Calculated properties

Within r2SCAN ΔSCF, the (Ga(Al) + Zn(Al)) complex in wurtzite aluminium nitride (P63mc) (charge -1, atom: N with 2 Al at 1.84 Å, 1 Ga at 1.91 Å and 1 Zn at 2.01 Å, 1.9 Å from the defect) (remark: such values missed their lab check) is found to have a ΔBE(N 1s) vs. defect-free bulk of -0.95 eV, an initial-state contribution to the N 1s core-level shift relative to the perfect crystal of -0.68 eV and a screening contribution to the N 1s binding-energy shift with respect to the pristine crystal of -0.27 eV.
Within CCSD(T) with measured sublimation enthalpies, deposition of solid Rh from gaseous RhF6 and Al(CH3)3 by RhF6 + 3 Al(CH3)3 → Rh + 3 Al(CH3)F2 + 6 CH3, with all other species gaseous is found to have a ΔH_298K for the reaction of -9.03 eV.
Within r2SCAN+rVV10, a shorted capacitor of polar (Pca21) Hf0.5Zr0.5O2 (001) between W(110) electrodes (8 cation planes thick, ordered alloy, bcc W strained to fit the film, abrupt single-domain model, polarization counted from cubic fluorite, with Pt in place of the metal of the electrode's first plane at its top interface, polarized toward the top interface) (remark: the same calculation in HSE06 missed its lab check; an electrode reconstructed) is found to have an n-type Schottky barrier with polarisation pointing away from the interface of 1.75 eV, an electron Schottky barrier height with polarization pointing toward the interface of 3.15 eV, a hole injection barrier at the electrode from which the polarization points away of 2.91 eV and a hole barrier height for polarization directed toward the interface of 1.52 eV.
the aq. reaction producing Zn(OH)2(H2O)2 + TeH2 from H2O + Zn(OH)(TeH)(H2O)2 (1 M in pure H2O, no dissociation, no explicit solvent waters) was studied in PBE0-D3(BJ)/SMD//B3LYP-D4 (remark: checked against only a few measurements), where its reaction free energy at 25 °C equals 78.7 kJ mol⁻¹.
Within r2SCAN+rVV10, initially bare Mo(100), after adsorbing 10.1 Br per nm² (0.79 nm² cell) (remark: r2SCAN+rVV10's magnetism here may be an artefact) is found to have a q_Mo from Bader analysis before modification, averaged over surface Mo that will bond to 3 added Br of -0.10 e, a mean net atomic charge (Bader) after modification, surface Mo with 3 added Br neighbours of 0.42 e, a mean d(Mo–Mo) of intact back bonds, pre-modification, surface Mo receiving 3 added Br of 2.713 angstrom and an average backbond length to Mo after the modification for surface Mo bound to 3 of the added Br (intact backbonds only) of 2.919 angstrom.
a •N=Si2 center near the Si3N4 interface with polar Al0.25Ga0.75N surfaces (5.3 Å into amorphous Si3N4 from interface 1 (metal-polar Al0.25Ga0.75N(0001)/Si3N4)) was studied in TASK (remark: one site in one model; shallow levels aren't counted), where its equilibrium charge state with EF = E_VBM of Al0.25Ga0.75N equals 1 e and its stable defect charge state at EF = EC of Al0.25Ga0.75N equals -1 e.
Rh in place of one Si atom 2.5 Å below the Ni/Si-terminated NiSi(111) surface (axes b < a < c) was studied in RPBE on rescaled rev-vdW-DF2 geometries (remark: the same calculation in rev-vdW-DF2 missed its lab check on pure metals), where its substitution energy of Rh for Si relative to bulk Rh and bulk Si equals 1.10 eV and its seg. energy (ref. like site at depth 4.9 Å, negative favors this site) equals -0.40 eV.
Within r2SCAN+rVV10, polar orthorhombic (Pca21) Hf0.75Zr0.25O2 with Mg on 3.12% of the cation sites and compensating vacancies on 1.56% of the O sites (stress-free, one quasi-random Hf23Zr8MgO63 cell, uniform polarization reversal with the polar and spacer layers swapping roles) is found to have a mean anion displacement between the two polarization states, relative to the cations of 0.548 angstrom and an effective charge per anion over the polarization reversal path of -1.95 e.
Within PW6B95-D3(BJ)//ωB97X-D3(BJ), the complex formed between GeCl2 and SiCl3 prior to the gas-phase abstraction yielding GeCl and SiCl4 (total electron spin 1/2) (remark: not checked against measurements) is found to have a ΔH(298 K) relative to separated reactants of -99.8 kJ mol⁻¹.
Within HSE06 on r2SCAN+rVV10 geometries, an unsupported 2-cation-layer ZrO2 (001) slab cleaved from the antipolar Pbca phase (indexing cell: 10.1 × 5.3 × 5.1 Å, adsorbates: none) (remark: not checked against measurements; the film left that phase as it relaxed, and what it became depends on the search) is found to have a surface excess energy per unit area relative to the parent crystal, averaged over both sides of 1.020 J m-2 and a ΔE vs. bulk monoclinic (P21/c) of 898.7 meV per cation.
An O atom (bonded to 3 In and 1 Zn; 3.70 Å from the defect) at an O vacancy holding two H (charge 0; as two H on metals; the missing O was bonded to 1 In and 2 Zn; nearest metals Zn at 1.9 Å, In at 2.1 Å, Zn at 2.1 Å, Zn at 2.8 Å and Zn at 3.0 Å) in amorphous In-Ga-Zn-O (In:Ga:Zn = 5:1:6) was studied in r2SCAN (remark: such values missed their lab check; a learned potential made the glass; includes a lasting rearrangement of the glass), where its ¹⁷O quadrupolar coupling constant C_Q equals 2.83 MHz and its asymmetry parameter of the nuclear quadrupole interaction equals 0.28.
Interstitial B in alpha-quartz SiO2 (P3221) (net spin 1 μB at charge 0 and 0 μB at charge -1, in a metastable form at charge 0) was studied in HSE06 (remark: one charge is never the lowest (negative U); one vibration describes it poorly; such values missed their lab check), where its Huang–Rhys factor on the q = 0 potential energy surface, starting from the q = -1 structure equals 39, its ħω_eff, charge state q = 0, along the 0/-1 configuration coordinate equals 32 meV, its Huang–Rhys factor on the q = -1 potential energy surface, starting from the q = 0 structure equals 41, its ħω_eff, charge state q = -1, along the 0/-1 configuration coordinate equals 43 meV and its photoluminescence linewidth at 0 K for recombination of a valence-band hole with the defect in charge state -1 equals 0.58 eV.
The Pt(Li) defect in ferroelectric lithium metaniobate was studied in r2SCAN with HSE06 band edges (remark: the carriers may be the host's own; a charge may not be stable; a further charge may be stable), where its maximum stable charge state equals 5 e.
a lone Au adatom at a square-microfaceted A step on Os(0001) was studied in transition-state theory on PBEsol with r2SCAN+rVV10's prefactor (remark: the same calculation in r2SCAN+rVV10 missed its lab check on barriers; only a scale, as the barrier is under 3 kT), where its hopping rate per path for step descent at 400 °C equals 9.9e+10 s⁻¹.
F on O's site next to a vacancy of In in bixbyite In2O3 (Ia-3) (on the In site with 6 O neighbours at a mean 2.19 Å, net spin 1 μB at charge +1 and 0 μB at charge 0) was studied in DD-r2SCAN (remark: one charge is never the lowest (negative U)), where its ΔQ in the one-dimensional configuration coordinate diagram (+1/0) equals 3.41 amu^½ Å and its peak atomic displacement for the +1/0 charge-state pair equals 0.13 angstrom.
Within r2SCAN+rVV10, the ligand transfer F* + SiCl3(CH3) → Cl* + SiFCl2(CH3), which hands Cl to a top Ga atom (originally bonded to 5 F) on five-coordinate site of GaF3(01-12) (periodic surface cell, 2.01 nm² in area) (remark: the ligand ends on another atom) is found to have a zero-point energy correction to the reaction energy, from separated reactants to separated products of 0.01 eV.